Computed values

Within r²SCAN (VASP), C on N's site at the intrinsic stacking fault on (111) in AlN [F-43m] (charge -1, relative to its site in the bulk on the polar fault's lower-energy side) (remark: not checked against measurements; uncertain by about 0.02 eV from the potential step across the fault) is found to have a relative defect energy ΔE at a hexagonal (h) site 0.3 Å from the fault mid-plane towards the anion-polar face of 0.246 eV, an E_seg (hexagonal stacking, 2.2 Å from the fault midplane toward the cation face) of 0.500 eV, a relative energy of the site in a cubic-stacked layer 2.8 Å from the fault centre towards the anion-terminated face of -0.003 eV, an E_site at d = 4.7 Å from the fault center (cation-face side, cubic layer) of 0.510 eV and an E_site at d = 12.3 Å from the fault center (cation-face side, cubic layer) of 0.515 eV.
Zn adatom on a free-standing 1T-HfS2 monolayer with a nearest-neighbour S divacancy across the layer, one vacancy in the top and one in the bottom face was studied in rev-vdW-DF2 on r²SCAN+rVV10 geometries (remark: the same calculation in r2SCAN+rVV10 missed its lab check), where its binding energy at the most stable site, relative to the free atom (positive = bound) equals 0.79 eV, its ETS (through-sheet penetration, free atom = 0) equals 0.04 eV, its relative energy of the deepest site (zero: adatom on pristine sheet) equals -0.63 eV and its relative energy of the pass-through transition state (zero: adatom on pristine sheet) equals 0.19 eV.
Within HSE06, a Zn interstitial defect in monoclinic diarsenic triselenide is found to have a closest zinc–selenium distance, charge state +2 of 2.58 angstrom and a closest zinc–arsenic distance, charge state 0 of 2.45 angstrom.
TaNI2 adsorbed on the N-terminated (10-11) surface of ε-TaN was studied in rev-vdW-DF2 (remark: some starts fell apart, so it may be short-lived), where its d(Ta_ads–N_surf), shortest equals 2.25 angstrom, its shortest tantalum-tantalum bond from adsorbate to surface equals 2.75 angstrom, its d(I_ads–Ta_surf), shortest equals 2.88 angstrom, its d(N_ads–Ta_surf), shortest equals 2.06 angstrom, its r_max(Ta–I), adsorbate-internal bonds equals 2.83 angstrom and its Ta-N bond length of the adsorbed species equals 1.89 angstrom.
Within rev-vdW-DF2//r²SCAN+rVV10, the etch step (*O)2SiF2 + H2O(g) → (*O)SiF2(OH) + *OH (H2O breaking the Si-O back bond; once the site has reacted with 1 HF) on amorphous SiO2 with 4.1 OH per nm² (at a site where one Si atom starts bonded to F at 1.57, F at 1.58, O at 1.59, O at 1.61 Å, 1.45 nm² cell) (remark: not checked against measurements; one patch of a glass that a learned potential made; one site of one small amorphous model; the surface is metastable, as it has a lower form) is found to have an adsorption energy before reaction (negative if bound) of -0.67 eV, a ΔE_rxn (separated reactants → product) of -0.13 eV and a best-site reaction energy, ΔEr, with the separated reactants as the zero of energy of -0.46 eV.
Within r2SCAN, a Zn atom (bonded to 5 O; 3.49 Å from the defect) at an O vacancy (charge 0; the missing O was bonded to 1 In, 2 Ga and 1 Zn; nearest metals In at 1.6 Å, Zn at 2.0 Å, Ga at 2.3 Å, Ga at 2.5 Å and Ga at 2.8 Å) in amorphous InGaZnO4 (remark: not checked against measurements; a learned potential made the glass; with the core hole its sign may differ) is found to have an initial-state zinc 1s core-electron binding energy minus its mean value in the film without defects of 0.30 eV and an initial-state contribution to the Zn 1s binding energy shift, referenced to the same atom with no defect present of 0.41 eV.
Within ωB97M-V/C-PCM//B3LYP-D4, Si–N bond cleavage in Si(NHSiH3)3-NH2 (a silicon nitride cluster model) by HF2⁻ with NH4⁺ in aqueous solution (associative reaction path, 1 M etchant as a preformed complex, 3 added explicit waters) (remark: this method missed its lab check) is found to have a ΔGRC relative to isolated reactants (T = 25 °C) of 13.7 kJ mol⁻¹, a ΔG of TS1 for Si-F bond formation at 25 °C with respect to the separate reactants of 38.3 kJ mol⁻¹, a Gibbs free energy change for forming the intermediate adduct from the separated reactants at 25 °C of -17.6 kJ mol⁻¹, a Gibbs free energy of TS2 (Si–N bond cleavage) relative to the separated reactants at 25 °C of -1.3 kJ mol⁻¹ and a ΔG(separated reactants → product complex) at 25 °C of -26.8 kJ mol⁻¹.
La,Al-codoped m-ZrO2 (P21/c), 6.25% La and 6.25% Al per cation site, compensating V_O on 3.12% of O sites (cell and ions relaxed to zero stress, single Zr28La2Al2O62 SQS cell) was studied in PBEsol, where its mean static dielectric constant at fixed strain equals 21.3, its minimum principal value of the static relative permittivity tensor at fixed strain equals 18.4, its middle principal static relative permittivity at fixed strain equals 21.6 and its highest principal static relative permittivity at constant strain equals 24.0.
Within r²SCAN molecular dynamics, one impact of a neutral 50 eV Ar atom on Cl/Si(100)-(2×1) (two Cl per dimer, one on each atom) (incident at 75° from the normal, on a line that passes 1.52 Å from Cl 1.9 Å above the top and 0.90 Å from Cl 1.9 Å above the top, slab at 0 K, depths below the host's highest atom, negative above it) (remark: one trajectory, not a mean) is found to have a lattice kinetic energy of the slab at time 119.5 fs of 3.07 eV, a lattice kinetic energy of the slab at time 159.9 fs of 3.14 eV and a lattice kinetic energy of the slab at time 411.9 fs of 3.85 eV.
Within harmonic transition-state theory on optB88-vdW//rev-vdW-DF2, SiI2(ads) → SiI(ads) + I(ads) on Si-terminated CoSi2(111) (remark: the same calculation in rev-vdW-DF2 missed its lab check on barriers) is found to have a log10(k1/s⁻¹), forward step, T = 200 °C of 10.2, a log10(k1/s⁻¹), forward step, T = 300 °C of 10.6, a log10(k1/s⁻¹), forward step, T = 400 °C of 10.9, a lg(k_rev/s⁻¹) at 300 °C, site-normalised, unit coverages of 8.7 and a log₁₀ of the surface reaction probability per collision from the gas phase at 300 °C of 0.0.
AgLi2Pb [F-43m, cubic] (after r2SCAN structural relaxation) was studied in r²SCAN + spin-orbit coupling, where its average Fermi velocity equals 9.35 ×10⁵ m/s.
wurtzite AlN with Gd on 16.7% of the cation sites (stress-free, one quasi-random Al40Gd8N48 cell, lowest unconstrained path found for polarization reversal in 48 formula units) was studied in PBEsol (remark: not checked against measurements), where its switching barrier Eb equals 62.1 meV per formula unit.
Within harmonic transition-state theory on rev-vdW-DF2, the surface reaction CH3N(CH3)CH2C(CH2)O(ads) + O(ads) → CH3N(CH3)CHC(CH2)O(ads) + OH(ads) on Cu(111) (remark: this method missed its lab check on barriers) is found to have a base-10 logarithm of the per-site forward rate constant in s⁻¹ at 200 °C and unit coverages of 7.2, a base-10 logarithm of the per-site forward rate constant in s⁻¹ at 300 °C and unit coverages of 8.3, a base-10 logarithm of the per-site forward rate constant in s⁻¹ at 400 °C and unit coverages of 9.0 and a lg(k_rev/s⁻¹) at 300 °C, site-normalised, unit coverages of 5.2.
a single gas-phase pair of neutral Ca and Pb atoms (head-on impact, CM-frame energies, lowest electronic state obtained) was studied in scalar-relativistic r²SCAN (remark: not checked against measurements; lacks spin-orbit coupling, which matters here), where its r_min at 1 eV equals 2.257 angstrom, its r_min at 3 eV equals 2.087 angstrom, its r_min at 10 eV equals 1.790 angstrom, its r_min at 30 eV equals 1.494 angstrom and its r_min at 100 eV equals 1.169 angstrom.
Within B2GP-PLYP-D3(BJ)//ωB97X-D3(BJ), gaseous CBrI2 (name: bromodiiodomethyl radical) (remark: not checked against measurements) is found to have a vertical ionisation energy (VIE) of 7.52 eV, a VEA of 1.16 eV, an EA_adiab of 2.34 eV and a vertical electron detachment energy of the anion of 3.10 eV.
The initial uptake of MoCl5 after the inhibitor butanethiol (100 Pa; a layer with a one-molecule gap in each cell wherever it stays) on MoO3 (amorphous, OH: 4.1 nm⁻², Mo native oxide model) vs SiO2 (amorphous, OH: 4.1 nm⁻²) (precursor supplied at 10 Pa) was studied in transition-state theory on r²SCAN+rVV10 (no better than guessing on published processes) (remark: this method missed its lab check on sticking probabilities; first steps on ideal surfaces, not a film's selectivity; one patch of a glass that a learned potential made; the limits are for a further step that takes 1 s or no time; the slab has a lower form; this approach missed its lab check on selectivity; uptake on SiO2 may be too low; uptake on oxidised Mo is rough), where its lower bound on log₁₀(r_Mo,ox/r_SiO2) for oxidized Mo at 250 °C equals -1.7, its lower bound on log₁₀(r_Mo,ox/r_SiO2) for oxidized Mo at 400 °C equals -1.3, its upper bound on log10(rox-Mo/r_SiO2) at 250 °C equals 1.0 and its upper bound on log10(rox-Mo/r_SiO2) at 400 °C equals 1.5.